First-principles data

When Ag2Nb (Immm, no. 71) is calculated with DFT-HSE06 (remark: doubtful), the mean magnitude of the group velocity on the Fermi surface is 5.100 10⁵ m/s. We ran TM on alpha-cobalt (P6_3/mmc, no. 194) (remark: doubtful) and found that its mean magnitude of the group velocity on the Fermi surface is 3.457 10⁵ m/s. We ran AM05 on In2CaSb (P4/mmm, no. 123) (remark: doubtful) and found that its mean magnitude of the group velocity on the Fermi surface is 7.631 10⁵ m/s. When Zn3Sn (Pm-3m, no. 221) is calculated with OFR2 (remark: doubtful), the mean magnitude of the group velocity on the Fermi surface is 13.28 10⁵ m/s. We ran DFT-HSE06 on Al2TlZr (P4/mmm, no. 123) (remark: doubtful) and found that its mean magnitude of the group velocity on the Fermi surface is 6.695 10⁵ m/s. When rocksalt lanthanum monosulfide (Fm-3m, no. 225) is calculated with DFT (LDA) (remark: doubtful), the mean magnitude of the group velocity on the Fermi surface is 7.212 10⁵ m/s. We ran DFT-r2SCAN on In2CuAg (P-6m2, no. 187) (remark: doubtful) and found that its mean magnitude of the group velocity on the Fermi surface is 10.16 10⁵ m/s. When L12 Ni3Ti is calculated with HSE12s, the mean magnitude of the group velocity on the Fermi surface is 2.648 10⁵ m/s. We ran DFT-r2SCAN on Pt2NbCd (P4/mmm, no. 123) (on the lattice of MgNbPt2) (remark: doubtful) and found that its mean magnitude of the group velocity on the Fermi surface is 6.140 10⁵ m/s. When AuInSn (R3m) is calculated with DFT-PBEsol (remark: doubtful), the mean magnitude of the group velocity on the Fermi surface is 10.51 10⁵ m/s. We ran SCAN on SnIn2 (Fm-3m, no. 225) (on the lattice of In2Ge) and found that its mean magnitude of the group velocity on the Fermi surface is 9.550 10⁵ m/s. When Pd3V (Pm-3m, no. 221) (+1.5% uniaxial strain along [001]) is calculated with TPSS (remark: doubtful), the mean magnitude of the group velocity on the Fermi surface is 2.215 10⁵ m/s. We ran vdW-DF2 on Al2InZr (P4/mmm, no. 123) (remark: doubtful) and found that its mean magnitude of the group velocity on the Fermi surface is 5.933 10⁵ m/s. When PdS (P63/mmc) (+2% biaxial strain in the (0001) plane, other dimensions held) is calculated with DFT-r2SCAN (remark: doubtful), the mean magnitude of the group velocity on the Fermi surface is 3.463 10⁵ m/s. We ran TM on Ti2ZnGa (P4/mmm) (+3.6% biaxial strain in the (001) plane, other dimensions held) (remark: doubtful) and found that its mean magnitude of the group velocity on the Fermi surface is 2.340 10⁵ m/s. We ran AM05 on GaSnBi2 (Fm-3m) (remark: doubtful) and found that its mean magnitude of the group velocity on the Fermi surface is 9.910 10⁵ m/s. When AlInNSb (P3m1, no. 156) is calculated with r2SCAN+D3(BJ) (remark: doubtful), the mean magnitude of the group velocity on the Fermi surface is 4.495 10⁵ m/s. We ran DFT-PBEsol on SrPdAs (P-6m2) and found that its mean magnitude of the group velocity on the Fermi surface is 5.651 10⁵ m/s, its shear modulus (VRH average) is 32.59 GPa, its Young's modulus (Voigt–Reuss–Hill average) is 84.97 GPa, its second-order elastic constant C11 is 149.4 GPa, its second-order elastic constant C12 is 81.86 GPa and its second-order elastic constant C13 is 38.88 GPa. When B11 AgTi is calculated with DFT-PBEsol (remark: doubtful), the mean magnitude of the group velocity on the Fermi surface is 2.431 10⁵ m/s. When barium digermanide (BaGe2) (P6/mmm, no. 191) is calculated with DFT-PBEsol (remark: doubtful), the mean magnitude of the group velocity on the Fermi surface is 5.346 10⁵ m/s. We ran OFR2 on DyRbO2 (R-3m, no. 166) and found that its mean magnitude of the group velocity on the Fermi surface is 0.574 10⁵ m/s, its electron spin polarization in an energy window around E_F is -100 % and its maximum site-projected spin moment is 4.763 μB. We ran DFT-r2SCAN on Pt3Y (Pm-3m, no. 221) (on the lattice of YSn3) (remark: doubtful) and found that its mean magnitude of the group velocity on the Fermi surface is 3.080 10⁵ m/s. We ran rev-vdW-DF2 on Ga2CaSb (P4/mmm, no. 123) (remark: doubtful) and found that its mean magnitude of the group velocity on the Fermi surface is 6.857 10⁵ m/s. We ran OFR2 on L12 Cu3Ag (remark: doubtful) and found that its mean magnitude of the group velocity on the Fermi surface is 8.520 10⁵ m/s. We ran DFT-r2SCAN on trinickel aluminide (Ni3Al) (Cmmm, no. 65) (remark: doubtful) and found that its mean magnitude of the group velocity on the Fermi surface is 2.460 10⁵ m/s. When AuBi (P63/mmc) is calculated with DFT-HSE06 (remark: doubtful), the mean magnitude of the group velocity on the Fermi surface is 9.563 10⁵ m/s. When AuZn2Sn (P4/mmm) (on the lattice of AuZn2Ag) is calculated with DFT-HSE06 (remark: doubtful), the mean magnitude of the group velocity on the Fermi surface is 12.89 10⁵ m/s. When NiPtCoFe (Pmmm, no. 47) (-1% biaxial strain in the (001) plane) is calculated with DFT-PBEsol (remark: doubtful), the mean magnitude of the group velocity on the Fermi surface is 3.627 10⁵ m/s. When B2 PdMn (Pm-3m, no. 221) (-1% biaxial strain in the (111) plane) is calculated with DFT-PBEsol (remark: not the ground state; doubtful), the mean magnitude of the group velocity on the Fermi surface is 4.847 10⁵ m/s. When Ir3Ru (Pm-3m, no. 221) is calculated with DFT-PBEsol (remark: doubtful), the mean magnitude of the group velocity on the Fermi surface is 6.664 10⁵ m/s. When Ni3Ga (I4/mmm) (+1.5% uniaxial strain along [110], other dimensions held) is calculated with r2SCAN+rVV10+SOC, the mean magnitude of the group velocity on the Fermi surface is 1.753 10⁵ m/s. We ran DFT (LDA) on FeSc2Mg (P4/mmm, no. 123) (remark: doubtful) and found that its mean magnitude of the group velocity on the Fermi surface is 3.475 10⁵ m/s.